DFT results

Crystal  Space group  System  Functional  Remark  Result
dissociation of adsorbed SiI3 into SiI2* and I* on Si-terminated C54 TiSi2(111)  -  -  harmonic transition-state theory on optB88-vdW//rev-vdW-DF2  the same calculation in rev-vdW-DF2 missed its lab check on barriers  log₁₀ of the forward rate constant kf (s⁻¹) at 200 °C 11.6; log₁₀ of the forward rate constant kf (s⁻¹) at 300 °C 11.7; log₁₀ of the forward rate constant kf (s⁻¹) at 400 °C 11.8; log₁₀(k_−1/s⁻¹), reverse step, per site with θ = 1 for each reacting adsorbate, T = 300 °C 10.2
bare Co(0001) surface  -  surface Co atom (bonded to 9 Co, and to Cl of the adsorbate; 0.1 Å above the adsorbate-free surface's top heavy atom; one of 7 alike) beside the adsorbed product of the step MoCl4* → MoCl3* + Cl* (earlier: MoCl5 dissociates at its bond to Cl), coverage 1.19 per nm²  r²SCAN ΔSCF on r²SCAN+rVV10 geometries  its lab check passed, but had no case like this; its calibration, in a metal, may not carry over; the product may have lower forms; about the mean of a spin-split line  Fermi-referenced Co 2p3/2 XPS binding energy calibrated to a single measured peak 778.25 eV
gas-phase reaction B(NEt2)3 + NH3 → B(NH2)(NEt2)2 + HNEt2  -  -  transition-state theory on PBE0-D3(BJ)  not checked against measurements; the barrier from the reactants' complex may be much higher  log10 k_eff (s⁻¹) per molecule at 100 Pa co-reactant pressure and 200 °C -10.6; log10 k_eff (s⁻¹) per molecule at 100 Pa co-reactant pressure and 300 °C -8.3; log10 k_eff (s⁻¹) per molecule at 100 Pa co-reactant pressure and 400 °C -6.6
reaction Pt(MeCp)* → Pt* + (MeCp)* on Si-terminated PtSi(011) (axes b < a < c)  -  -  rev-vdW-DF2  this method missed its lab check; the saddle is mainly another motion than the bond's breaking  energy barrier for the surface reaction from the adsorbed initial state 0.61 eV
HfZrO4  Pc  La on Hf's site, polar orthorhombic phase, Hf and Zr in alternate (001) planes, charge -1, atom: O with 2 Zr at 2.11 to 2.24 Å, 1 Hf at 2.15 Å and 1 La at 2.43 Å, 2.4 Å from the defect  r²SCAN ΔSCF  such values missed their lab check  oxygen 1s core-electron binding energy minus its value at the same site in the defect-free lattice -0.49 eV; O 1s core-level shift with respect to the site-averaged pristine bulk value -0.26 eV; initial-state O 1s binding-energy shift with respect to the corresponding site in the pristine crystal -0.43 eV; final-state contribution to the O 1s core-level shift relative to the same site in the perfect crystal -0.06 eV
α-GaN  -  interstitial Pt (Pt_{i}), in its lowest form at each charge  r²SCAN  not checked against measurements  charge-state transition level (2+/1+) referenced to the VBM 0.25 eV; linear pressure coefficient of ε(+2/+1) − E_VBM -1 meV/GPa; pressure coefficient of the depth of the (+2/+1) charge transition level below the conduction band edge 37 meV/GPa
aqueous cleavage of the Si-Si bond of Si(OH)3-SiH2BH3⁻ (a cluster model of boron-doped silicon) by HF  -  3 further explicit waters, etchant at 1 mol/L, associative path  ωB97M-V/C-PCM//B3LYP-D4  this method missed its lab check  overall free-energy barrier ΔG‡ (25 °C, largest climb from the reactants or any earlier minimum) 178.7 kJ/mol; log10 of the pseudo-first-order Eyring rate constant per bond in s⁻¹ at 25 °C and 1 mol/L etchant -18.5
non-crystalline Ga-Zn oxide of metal composition Ga:Zn = 1:2  -  O atom (bonded to 1 Ga and 2 Zn; 3.81 Å from the defect) at an O vacancy (charge +2; the missing O was bonded to 4 Zn; nearest metals Zn at 2.1 Å, Zn at 2.4 Å, Zn at 2.5 Å, Zn at 2.9 Å and Ga at 3.0 Å)  r²SCAN  such values missed their lab check; a learned potential made the glass; includes a lasting rearrangement of the glass  electric quadrupole coupling constant C_Q of the O-17 nucleus 5.24 MHz; electric field gradient asymmetry parameter 0.87
vacancy-compensated Pbcn-HfO2 containing 6.25 at.% Y and 3.12 at.% Ti on a cation basis with 1.56% of its O sites empty  -  stress-free, one quasi-random Hf29Y2TiO63 cell  HSE06 on r²SCAN+rVV10 geometries  not checked against measurements  HOMO energy relative to the polar Pca2_1 phase, anion-aligned -0.36 eV; anion-aligned conduction band edge, with the polar Pca21 phase's conduction band edge as zero 0.35 eV
β-Si3N4(0001) with 6.0 OH and 6.0 NH per nm²  -  reaction O-H* + Ru(chd)(CO)3 → O-Ru(CO)3(chd·H)* (Ru(chd)(CO)3 = tricarbonyl(1,3-cyclohexadiene)ruthenium), 1.50 nm² cell, gas at 10 Pa  transition-state theory on rev-vdW-DF2//r²SCAN+rVV10  this method missed its lab check on sticking probabilities; a lower path may exist; the slab has a lower form; with estimated vibrations  log10 of the forward rate constant from the adsorbed state (s⁻¹) at 250 °C 1.7
Si  Fd-3m, no. 227  Cr interstitial at the 30° Shockley partial dislocation, Burgers vector 1/6⟨112⟩, line along ⟨110⟩, glide plane (111), core structure: glide set, with its core atoms paired along the line, one defect per 15.4 Å of line  r²SCAN  not checked against measurements  +1/0 charge-state transition energy in the bulk crystal, away from the dislocation, referenced to the bulk valence band edge 0.71 eV
hydroxylated α-cristobalite SiO2(101) (4.9 single silanols/nm²)  -  MoOCl4 adsorbed, 1.63 nm² cell  r²SCAN+rVV10  -  shortest molybdenum–oxygen distance, from the molecule to the surface 2.46 angstrom; shortest chlorine–hydrogen distance, from the molecule to the surface 2.45 angstrom; sum of the Bader net atomic charges over the adsorbed molecule -0.01 e
(In, Cl) co-doped rutile TiO2 with 2 In replacing Ti and 2 Cl replacing O in 8 formula units  -  lowest arrangement found, stress-free, space group Imma  DD-PBE0 on r²SCAN+rVV10 geometries  not checked against measurements  calculated E_gap 3.48 eV
thermal AB-cycle ALD of NiSi (A = NiCl2, B = SiH3Cl) on Ni/Si-terminated NiSi(111)  -  doses: 10 Pa for 2 s then 100 Pa for 10 s, with 5 s purges  a mean-field microkinetic model on rev-vdW-DF2 (worse than guessing on published processes)  this model missed its lab check; growth from the precursor alone may be false; some by-products' volatility is assumed; by-products leave only because the model's crowding weakens their binding; unlimited, CVD-like growth from an endless supply of gas; the amount may depend on the film's assumed reach  net Ni GPC at 400 °C 36 atoms/nm²; net Si GPC at 400 °C 41 atoms/nm²
bixbyite In2O3  -  Zn dopant on an In site (Zn_{In}), charge 0, spin 1/2, on the In site with 6 O at a mean 2.19 Å, about C2 symmetry, nucleus: In with 6 O at 2.17 to 2.22 Å, 4.69 Å from the atom with the most spin, mean of 2 alike  HSE  a lower, rearranged state exists  indium-115 quadrupole coupling constant eQV_zz/h 156 MHz; asymmetry parameter η 0.24; integrated spin magnetization in the atom's Voronoi volume 0.000 electrons
short-circuited SrRuO3/BaTiO3/SrRuO3 (001) capacitor with a tetragonal P4mm film and RuO2-terminated electrodes  -  17 cation planes thick, ending in BaO, cubic perovskite SrRuO3 strained to fit the film, abrupt single-domain model, with La in place of all the outermost cations at its top interface, polarized away from the top interface, reached by spontaneous reversal from the opposite polarity  RPBE on r²SCAN+rVV10 geometries  not checked against measurements; sensitive to spin; a band edge is near the Fermi level in r2SCAN+rVV10, so carriers may spill into the film  electric field in the film perpendicular to the interfaces (positive in the polarisation direction) -0.8 MV/cm
clean Cu(111) surface versus an a-HfO2 surface with 6.7 OH groups per nm²  -  initial uptake of MoO2Cl2 after the inhibitor 3-hexyne (100 Pa; a layer with a one-molecule gap in each cell wherever it stays), precursor at 10 Pa  transition-state theory on r²SCAN+rVV10 (no better than guessing on published processes)  this method missed its lab check on sticking probabilities; first steps on ideal surfaces, not a film's selectivity; one patch of a glass that a learned potential made; this approach missed its lab check on selectivity; uptake on Cu(111) is rough  decadic logarithm of the uptake rate ratio r(Cu(111))/r(HfO2) at 250 °C 0.0
a-In–Ga–Zn–O with cation ratio In:Ga:Zn = 4:1:1  -  O atom (bonded to 3 In and 1 Ga at 2.05 to 2.30 Å), defect-free, quenched sample 4  r²SCAN with semicore states  such values missed their lab check; a learned potential made the glass  electric quadrupole coupling constant C_Q of the O-17 nucleus 2.33 MHz
bond scission of adsorbed CH2CH that gives CH2* and CH* on the Si-terminated (110) surface of Mo5Si3  -  -  harmonic transition-state theory on rev-vdW-DF2  this method missed its lab check on barriers  log₁₀ of the forward rate constant kf (s⁻¹) at 200 °C 3.1; log₁₀ of the forward rate constant kf (s⁻¹) at 300 °C 4.9; log₁₀ of the forward rate constant kf (s⁻¹) at 400 °C 6.1; log₁₀(k_−1/s⁻¹), reverse step, per site with θ = 1 for each reacting adsorbate, T = 300 °C 3.8
SiF2/Ir(111) adsorption system  -  -  detailed balance with unit sticking on RPBE//rev-vdW-DF2  the same calculation in rev-vdW-DF2 missed its lab check on binding energies  desorption rate constant at 200 °C, log10(k/s⁻¹) -10.1; desorption rate constant at 300 °C, log10(k/s⁻¹) -5.5; desorption rate constant at 400 °C, log10(k/s⁻¹) -2.2
a-In–Ga–Zn–O with cation ratio In:Ga:Zn = 1:1:2  -  In atom (neighbours O at 2.10, 2.13, 2.15, 2.16 and 2.18 Å; nearest metal Ga at 2.99 Å; 3.16 Å from the defect) at interstitial H (charge 0; as H on metal; nearest metals Zn at 1.7 Å, Zn at 1.7 Å, Ga at 2.7 Å, Zn at 3.1 Å and In at 3.2 Å)  HSE06 on r²SCAN geometries  a learned potential made the glass; the structure isn't a minimum in HSE06; this method's Ga and In couplings were 30 to 70% too small in two measured radicals; the isotropic part lacks core polarization; this form is never the stable one in HSE06  ¹¹⁵In Fermi contact hyperfine coupling -53.7 MHz; principal ¹¹⁵In hyperfine coupling constant of least magnitude -52.7 MHz; principal value of A(¹¹⁵In) with the second-largest magnitude -53.7 MHz; ¹¹⁵In A-tensor principal value (largest by absolute value) -54.6 MHz
reaction SeH(CF3)(g) + e⁻ → SeH(g) + CF3⁻(g)  -  -  CCSD(T)//ωB97X-D3(BJ)  not checked against measurements  thermodynamic energy threshold E_thr at 0 K 0.95 eV
Mo native oxide, modeled as a-MoO3 with 4.1 OH/nm²  -  reaction O-[C6H11]* + HfCl4 → O-HfCl3* + [C6H11]Cl at a full inhibitor layer of 3-hexyne (bound by hexyne + H* → C6H11*; 2.7 per nm²), less one molecule per cell,, 1.46 nm² cell  optB88-vdW//r²SCAN+rVV10  not checked against measurements; one patch of a glass that a learned potential made  ΔE_rxn (separated reactants → adsorbed products) 0.12 eV; energy of the separated products relative to the separated reactants 0.94 eV
Al vacancy diffusion along the Σ3(112)[1-10] symmetric tilt grain boundary in CsCl-type NiAl  -  -  RPBE  not checked against measurements  energy of the defect at the boundary minus that of the same defect in bulk NiAl -0.34 eV